DFT results

CaRuPb2O6 [R-3], uniaxially strained by +4.5% along [1-100], zero transverse strain | r2SCAN+rVV10 | N(E) within ~0.2 eV of EF: 0.216 states/eV per atom | spin polarization near the Fermi level: 99.31 % | highest spin magnetic moment among all atomic sites: 1.334 μB